Computed values

Crystal & Case & Method & Remark & A_iso(¹³C) [MHz] & ¹³C anisotropic hyperfine parameter b (A∥ = a + 2b) [MHz] \\
\hline
diamond (C) & Va_C, charge -1, spin 3/2, about Td symmetry, nucleus: C with 4 C at 1.54 to 1.55 Å, 2.44 Å from the atom with the most spin, mean of 12 alike & r2SCAN on HSE06 geometries & in a test radical the isotropic part was over 25% off the all-electron value & 11.7 & 1.50 \\